* Ba2SrHf3O9 (space group Cmmm), Cl substituting for O (site 4 of 4), 1 in 18: optB88-vdW (remark: doubtful: it includes the strain energy of another functional's geometry) substitution energy 5.02 eV